Calculated properties

crystal  symmetry  system  theory  result  experimental value
WMo4  Fmmm  +5.4% shear strain between [001] and [010]  DFT-PBEsol  average nearest-neighbour interatomic distance 2.713 Å; shortest W nearest-neighbour distance 2.719 Å; first-shell W bond distance (max.) 2.724 Å  -
orthorhombic AlGaIn2As4  Pmm2  -  DFT-PBE  average electron effective mass 0.03 m_0  -
orthorhombic Ni5CoFe2  Pmmm  -  DFT-PBE  DOS near E_F (about ±0.2 eV) 0.651 states/eV per atom; spin polarisation in the vicinity of the Fermi level -51.38 %; largest atomic spin magnetic moment 2.845 Bohr magnetons  -
rhombohedral HfPbO2F2  R3m  -  HSE06@PBE  theoretical minimum direct band gap 4.867 eV  -
trigonal ScInCu2O4  P-31m  +1.5% uniaxial strain along [0001]  DFT-PBE  mean ε_trans -0.587 %  -
orthorhombic FeNi  Fmmm  -2% uniaxial strain along [100]  DFT-PBEsol  lattice parameter a 4.820 Å; unit cell dimension b 7.133 Å; lattice constant c 9.975 Å; density 8.874 g/cm³; average nearest-neighbour interatomic distance 2.411 Å; shortest Fe nearest-neighbour distance 2.410 Å  unstrained FeNi (tetrataenite, P4/mmm): density 8.28 g/cm³
tetragonal ZnAuMn2  P4/mmm  -  DFT (LDA)  volume 13.7 Å³/atom  -
trigonal Zn5PbS6  P3m1  -  DFT-PBEsol  average electron effective mass 0.82 m_0  -
hexagonal CuRh  P-6m2  on the lattice of NiCu  DFT-PBEsol  average nearest-neighbour interatomic distance 2.467 Å; average distance from the Rh site to its 12 nearest neighbors 2.481 Å  -
rock-salt InAs  Fm-3m  -  revTPSS  v_L (polycrystal) 3.962 km s⁻¹; transverse wave speed c_T in a polycrystalline solid 1.976 km s⁻¹; Debye temperature from elastic wave velocities 233.1 K  InAs (F-43m): longitudinal speed of sound 4.2 km/s, transverse speed of sound 2.35 km/s; InAs (sphalerite, F-43m): Debye temperature 249 K
Pt3TeS2Se3  -  atomically thin sheet, +2% biaxial strain in its plane  DFT-PBEsol  theoretical energy gap 1.25 eV  -
tetragonal AlRe2  I4/mmm  -  PET-OMat-S (machine-learned potential)  heat of formation -0.27 eV atom⁻¹  -